Computed values

Formula  Symmetry  System  Theory  Result
MnFe<sub>2</sub>  Cmcm  (100) in-plane biaxial strain of +2.4%  DFT-PBEsol  cell volume per atom 10 A^3/atom
Mn<sub>2</sub>AlB<sub>2</sub> MAB phase  -  (001) in-plane biaxial strain of +3%  DFT-PBEsol  magnetic moment per atom 0.2 μB/atom
Hf<sub>2</sub>SnPtSe<sub>8</sub>  P3m1  keeping the Hf<sub>2</sub>SnPtS<sub>8</sub> lattice  r2SCAN+rVV10  mean nearest-neighbour distance 2.594 angstrom; average distance from the Se site to its 3 nearest neighbors 2.595 angstrom
NaAlSe<sub>2</sub>  I4/mcm  -  mTASK  computed E<sub>g</sub> 4.8 eV
AsOF  P-1  at 8 GPa  DD-RSH-CAM  computed minimum vertical band gap 6.327 eV
In<sub>2</sub>AlP<sub>2</sub>As  P3m1  (0001) biaxial strain, ε<sub>∥</sub> = -4.5%, ε<sub>⊥</sub> = 0  DFT-r2SCAN  mean nearest-neighbour distance 2.405 angstrom; min. In–1NN distance 2.464 angstrom; first-shell In bond distance (max.) 2.581 angstrom
TaGaSeCl4  C2  -  r2SCAN+rVV10  cell volume per atom 26 A^3/atom
SrAl<sub>2</sub>C<sub>2</sub>  P-3m1  (0001) in-plane biaxial strain of +1.6%  WC  computed minimum vertical band gap 1.338 eV